Zr substituting for Nb in NbV2MoO6 (R3) (1 in 4) was studied in PBE+D2 (remark: doubtful: it includes the strain energy of another functional's geometry), where its substitutional energy equals -1.9 eV.
Within DFT (PBEsol), oxygen-site nitrogen in Y4ZnP4O (P-43m) (1 in 4) is found to have a substitutional energy of 4.0 eV.
Potassium-site rubidium in cubic K2SiF6 (Fm-3m) (1 in 8) was studied in RPBE, where its substitutional energy equals 0.0 eV.
Within MACE-MPA-0 (machine-learned potential), Se substituting for Br in a sheet of Y2C2IBr (1 in 4) is found to have a substitutional energy of 1.0 eV.
Ge substituting for Si (site 1 of 3) in HfTi3Si8 (C222) (1 in 16) was studied in PW91 (remark: doubtful: it includes the strain energy of another functional's geometry), where its substitutional energy equals 0.3 eV.
Within DFT (PBEsol), niobium-site scandium in NbZrO4 (P-4m2) (under -2.4% of biaxial strain in the (001) plane, 1 in 4) is found to have a substitutional energy of -4.3 eV.
Within DFT (PBE), tellurium-site antimony in rock-salt SrTe (1 in 16) (remark: doubtful) is found to have a substitutional energy of 2.5 eV.
Aluminum-site silicon in ordered Al0.5Ga0.5P (P-4m2) (1 in 8) was studied in DFT (PBE), where its substitutional energy equals 1.8 eV.